Calculated properties

Formula, System, Functional, Remark, net areal density of Rh atoms added per cycle at 400 °C [atoms/nm²]
plasma-free ALD of Rh metal on Rh(100) with [RhCl(PF3)2]2 and NH3, "doses: 10 Pa for 2 s then 100 Pa for 10 s, with 5 s purges", a mean-field microkinetic model on optB88-vdW//rev-vdW-DF2 (worse than guessing on published processes), "this model missed its lab check; depends on steps whose barriers are unknown; saturation is unsure, as dense layers rebuild the surface; unlimited, CVD-like growth from an endless supply of gas, with solid Rh2P favoured", 0.91